Calculated properties

formula	symmetry	method	remark	ΔH_mix relative to LaMn2Ge2 (I4/mmm) and LaCo2Ge2 (I4/mmm) [meV per atom]
CoMnLaGe2	#119	r2SCAN+rVV10	doubtful	15.14